Calculated properties

Compound, Space group, System, Functional, Remark, Result, measured
TaMo, C2/m, "(010) surface, 4.5 Å film", GGA-PBEsol, -, surface energy 2.99 J/m2, -
(10-11)-oriented WRh3 surface, P63/mmc, 12.7 Å film, GGA-PBEsol, -, DOS within ~0.2 eV of EF 0.933 states/eV per atom, -
CaRuO4, I41/amd, "osmium replacing ruthenium (OsRu), 1 in 8", r²SCAN+rVV10, -, energy of substitution -0.26 eV, -
Pd4MgAl3, Im-3m, -, HSE06, -, theoretical band gap 0.00 eV, -
CdHgZn3Se5, Imm2, -, SevenNet-l3i5 (machine-learned potential), -, lowest zone-center optical phonon frequency (negative if imaginary) 27.70 cm⁻¹, -
SnS, I4/m, -, PET-OMAD-S (machine-learned potential), -, formation energy from the elements -0.39 eV/atom, "SnS (herzenbergite, Pnma): formation enthalpy = -24 kcal/mol"
In2Te5 (diindium pentatelluride), P1, "silicon replacing indium (SiIn) (site 2 of 2), 1 in 8", SOGGA, -, theoretical largest energy gap near the Fermi level 0.481 eV; theoretical energy gap between occupied and unoccupied states 0.000 eV, -
luzonite Cu3AsS4, -, "germanium replacing copper (GeCu) (site 1 of 2), 1 in 12", r²SCAN+D3(BJ)-ATM, -, DOS within ~0.4 eV of EF 0.268 states/eV per atom, -
(1 0 0)-oriented Sc2Se surface, Pnma, 14.4 Å film, PET-OMat-S (machine-learned potential), -, surface energy 0.81 J/m2, -
MgCd2Zn3O6, Pm, -, r²SCAN, -, unit-cell parameter a 5.721 Å; unit-cell parameter b 3.314 Å; c-axis lattice parameter 8.332 Å, -
(1 0 0)-oriented BaCdBiF surface, P4/nmm, 6.9 Å film, GAM, doubtful: the gap is so narrow that the bands may be crossed or inverted, theoretical lowest direct band-gap energy E_dir 0.081 eV, -
(1 1 0)-oriented MnFe3Co surface, Imm2, 7.9 Å film, r²SCAN, -, DOS within ~0.2 eV of EF 0.919 states/eV per atom; spin polarization near the Fermi level -59.72 %; largest single-site spin moment (m_max) 3.422 μ_B, -